{"formula": "Pt(111)/w-AlN(0001)/Pt(111) capacitor in short circuit", "case": "8 cation planes thick, fcc Pt strained to fit the film, abrupt single-domain model, with 1/3 N removed and 1/3 O added for each outermost cation at its top interface, polarized toward the top interface", "xc": "LDA on r2SCAN+rVV10 geometries", "remark": "not checked against measurements; an electrode reconstructed; an electrode reconstructed in the reference capacitor; includes any change in the interface's reconstruction", "change in total energy upon N replacement at the stoichiometric interface, relative to N2 and O2 at 0 K, uncorrected [eV per N replaced]": -3.23}